Crystal  Space group  System  Theory  Remark  Result
F at an interstitial site in amorphous In-Ga-Zn oxide (In:Ga:Zn = 1:4:1 at. ratio)  -  averaged over sites  DD-PBE0  a learned potential made the glass; not checked against measurements; a lower hop is often missed; one hop doesn't show how mobile it is  lowest single-hop barrier (charge -1, F moves to another place) 1.13 eV
zinc-blende GaP  F-43m  La on Ga's site, neutral  r2SCAN + T-matrix  not checked against measurements; rough, as an atom is too loosely held to be harmonic  lowest resonant phonon-scattering frequency (sharp or broad, from the scattering phase shifts) 1.1 THz
In-Ga-Zn oxide (amorphous, 10:1:1 metal atomic ratio)  -  O atom (bonded to 3 In; 3.05 Å from the defect) at an O vacancy (charge 0; the missing O was bonded to 3 In and 1 Ga; nearest metals Ga at 1.7 Å, In at 1.9 Å, In at 2.4 Å, In at 2.9 Å and In at 3.5 Å)  r²SCAN  not checked against measurements; a learned potential made the glass; with the core hole its sign may differ  initial-state O 1s binding-energy shift (relative to its element's mean in the defect-free film) 0.15 eV; initial-state O 1s binding-energy shift (relative to the same atom without the defect) 0.07 eV
F-doped amorphous Ga-Zn-O (one F_O, Ga:Zn = 1:1)  -  O site with d(O–Ga) = 1.89 Å and d(O–Zn) = 1.94, 1.97, 2.05 Å in the defect-free cell  DD-PBE0  a learned potential made the glass; not checked against measurements; one site in one model; includes a lasting rearrangement of the glass  Fermi level, counted upwards from the conduction band minimum, at which the ion takes two electrons and parts into a neutral O vacancy and a distant ion (charge +1) -0.65 eV
GaAs(110) surface, no adsorbates or surface termination groups  -  reaction TiCl4 → TiCl3* + Cl* (dissociative adsorption), in-plane supercell area 1.35 nm²  RPBE//r2SCAN+rVV10  not checked against measurements  adsorption energy before reaction (negative if bound) 0.43 eV; reaction energy (from the separated reactants to the product) 0.36 eV
clean Rh(111)  -  surface Rh atom (bonded to 9 Rh, and to Cu of the adsorbate; level with the adsorbate-free surface's top heavy atom; one of 3 alike) beside the adsorbed product of the step Cu(acac)2 → Cu(acac)* + acac*, adsorbed at an areal density of 1.01/nm²  r2SCAN+rVV10  the product may have lower forms  shortest bond length Rh-Rh 2.63 Å; longest bond length Rh-Rh 2.70 Å; bond length Rh-Cu (to the adsorbate) 2.52 Å
m-HfO2  -  N_O-V_O complex, on O bonded to 4 Hf at 2.20 Å on average and O bonded to 3 Hf at 2.08 Å on average, magnetization 1 μB per cell at charge 0 and 0 μB per cell at charge -1, not the lowest-energy form at charge -1  HSE06  -  transition level above valence band (0/-1) 4.52 eV; transition level below conduction band (0/-1) 1.20 eV
tin-doped ZrO2, monoclinic P21/c polymorph, 6.25% cation-site doping  -  ε_xx = ε_yy = +2% referred to the polar phase's (001) plane, this phase's own lowest-energy orientation, one SQS realization, Zr30Sn2O64  r2SCAN+rVV10  not checked against measurements  mean static permittivity (at fixed strain) 19.6; static permittivity normal to the film (at fixed strain, with its long axis in the film's plane and its twofold axis in the film's plane) 22.4; mean optical permittivity 4.83; lowest principal static permittivity (at fixed strain) 16.2; middle principal static permittivity (at fixed strain) 20.0; highest principal static permittivity (at fixed strain) 22.5
In-Ga-O in the amorphous phase (In:Ga at. ratio 2:1)  -  In atom (bonded to 5 O; to 6 O without the defect; 2.33 Å from the defect) at an O vacancy (charge +2; the missing O was bonded to 1 In and 2 Ga; nearest metals Ga at 2.1 Å, Ga at 2.2 Å, In at 2.3 Å, Ga at 3.2 Å and In at 3.5 Å)  LAK on r2SCAN geometries  such values missed their lab check, which had only other elements; a learned potential made the glass  quadrupole coupling C_Q of ¹¹⁵In 316 MHz
In-Ga-O in the amorphous phase (In:Ga at. ratio 1:2)  -  O atom (bonded to 1 In and 2 Ga; 3.50 Å from the defect) at interstitial H (charge +1; as a hydroxyl; nearest metals Ga at 2.3 Å, Ga at 2.4 Å, In at 2.5 Å, Ga at 3.0 Å and In at 3.0 Å)  r²SCAN  not checked against measurements; a learned potential made the glass; without the cell's charged background, about 0.2 eV higher per unit of positive charge; with the core hole its sign may differ  initial-state O 1s binding-energy shift (relative to its element's mean in the defect-free film) 0.31 eV; initial-state O 1s binding-energy shift (relative to the same atom without the defect) -0.01 eV
missing Si atom near the SiO2/4H-SiC(11-20) interface  -  on the 4H-SiC side, 5.3 Å from interface 1, site with 4 C nearest neighbors  HSE06  one site in one model; the defect moves or rebonds away from this site; this method missed its lab check  transition level above valence band of 4H-SiC (+2/+1) 1.28 eV; transition level below conduction band of 4H-SiC (+2/+1) 1.86 eV; transition level above valence band of amorphous SiO2 (+2/+1) 3.66 eV; transition level below conduction band of amorphous SiO2 (+2/+1) 3.81 eV; transition level above valence band of 4H-SiC (+1/-1) 2.01 eV; transition level below conduction band of 4H-SiC (+1/-1) 1.13 eV
Mg substituting for Al at the Σ5 (310)[001] symmetric tilt grain boundary in θ-CuAl2  -  solute coverage 2.2 atoms/nm²  r2SCAN + Landauer transport  this method missed its lab check on pure metals' clean boundaries; may include another fault beside the boundary; may not be converged  specific resistance added to the clean boundary's 0.091 fΩ m²; specific resistance 0.593 fΩ m²; mean electron reflection probability 35.4 %; Landauer conductance per area 0.5969 ×10¹⁵ S/m²
monoclinic ZrO2  P21/c  Sr on Zr's site, charge -1, spin 1/2, about C1 symmetry, nucleus: Zr with 7 O at 2.05 to 2.25 Å, 3.14 Å from the atom with the most spin  r2SCAN on HSE06 geometries  this charge is never the stable one  quadrupole coupling eQVzz/h of ⁹¹Zr -20.3 MHz; net spin on the atom (in its Voronoi cell) -0.004 electrons
In-Ga-O in the amorphous phase (In:Ga at. ratio 1:1)  -  O atom (bonded to 3 In and 1 Ga; 3.95 Å from the defect) at an O vacancy holding one H (charge +1; as H on metal; the missing O was bonded to 2 In and 2 Ga; nearest metals Ga at 2.1 Å, In at 2.2 Å, Ga at 2.4 Å, In at 2.9 Å and In at 3.4 Å)  LAK on r2SCAN geometries  such values missed their lab check; a learned potential made the glass; the structure isn't a minimum in HSE06  quadrupole coupling C_Q of ¹⁷O -2.18 MHz
Hf  P6_3/mmc, no. 194  decohesion between adjacent (10-10) planes, cleaved between atomic layers spaced 1.84 Å apart  r²SCAN  r2SCAN probably overstates the clean faces' magnetism  traction (at a rigid opening of 0.15 Å) 9.58 GPa; traction (at a rigid opening of 0.3 Å) 16.3 GPa; traction (at a rigid opening of 0.45 Å) 19.7 GPa; traction (at a rigid opening of 0.6 Å) 21.1 GPa; traction (at a rigid opening of 0.72 Å) 21.3 GPa; traction (at a rigid opening of 0.8 Å) 21.2 GPa
TiAlN2  I4_1/amd, no. 141  Pd_i center, ordered phase of the alloy  optB86b-vdW on r2SCAN geometries  not checked against measurements  solution energy (against bulk Pd) 8.80 eV
entrance-channel complex of gas-phase protonolysis, SnCl2 + CH3C(O)OH → Sn(CH3C(O)O)Cl + HCl  -  multiplicity: singlet  r2SCAN-D4//ωB97X-D3(BJ)  not checked against measurements  enthalpy at 298 K relative to the separated reactants -94.1 kJ/mol
reaction CNH2* → NH2* + C* on Sc/Si-terminated ScSi(010) (axes c < a < b)  -  -  r2SCAN+rVV10//rev-vdW-DF2  not checked against measurements  reaction energy (each species adsorbed separately) -0.96 eV
diamond-cubic Ge  Fd-3m  As on Ge's site next to Bi on Ge's site, net spin 1 μB at charge +1 and 0 μB at charge 0  HSE06  one charge is never the lowest (negative U); it has rearranged away from the named sites  transition level above valence band (+1/0) 0.17 eV; transition level below conduction band (+1/0) 0.63 eV
SiH4 adsorbed on Ni/Si-terminated NiSi(111) precovered with 1.9 Me-amd per nm²  -  1.54 nm² cell, Me-amd: N,N'-dimethylacetamidinate  r2SCAN+rVV10//rev-vdW-DF2  the same calculation in rev-vdW-DF2 missed its lab check on clean surfaces; an adsorbed state may be short-lived; the search may have missed a lower arrangement of the layer; the clean surface's cell may differ in width  change in adsorption energy from the clean surface (positive if weaker) 0.06 eV
H at the Σ5 (001) twist grain boundary in fcc Ir  -  1.35 solute atoms per nm²  r²SCAN  this method missed its lab check  segregation energy from its most stable site in bulk Ir (negative if bound) (most stable site) -0.73 eV
AlN  -  Li_Al center, charge +1, spin 3/2, about C3v symmetry, nucleus: N with 3 Al at 1.89 to 1.92 Å and 1 Li at 2.09 Å, with the most spin, mean of 3 alike  PBEsol on HSE06 geometries  -  isotropic ¹⁴N hyperfine coupling a 4.00 MHz; axial ¹⁴N hyperfine coupling b (A∥ = a + 2b) 8.05 MHz; quadrupole coupling eQVzz/h of ¹⁴N 3.68 MHz; net spin on the atom (in its Voronoi cell) 0.555 electrons
β-Si3N4  P6_3/m, no. 176  Hf_Si-Mg_Si complex, total magnetic moment 1 μB for q = +1 and 0 μB for q = 0, metastable configuration at q = 0  DD-r2SCAN + one-dimensional multiphonon theory with HSE06 coupling  from an extrapolated curve; near or past the s-wave limit, so it only shows fast capture; such values missed their lab check badly, and real capture can be far faster  direct multiphonon capture cross-section at 300 K (hole capture at charge 0) 1.1e-13 cm²
MoS2  -  recoil event initiated on the sulfur sublattice, 2H polytype, bonded to 3 Mo, 150-atom supercell at 0 K, r2SCAN+rVV10 lattice, recoil along [-1 0.24 0.76 0.03], 38° off a bond direction, passing 0.9 Å from the S atom 3.0 Å ahead, single trajectory at 18.8 eV recoil  r2SCAN molecular dynamics  -  potential energy over the perfect crystal's (at 39.61 fs) 9.38 eV; potential energy over the perfect crystal's (at 58.82 fs) 14.12 eV; potential energy over the perfect crystal's (at 91.04 fs) 13.64 eV; potential energy over the perfect crystal's (at 134.41 fs) 11.19 eV; potential energy over the perfect crystal's (at 200.41 fs) 13.41 eV; potential energy over the perfect crystal's (at 295.38 fs) 11.56 eV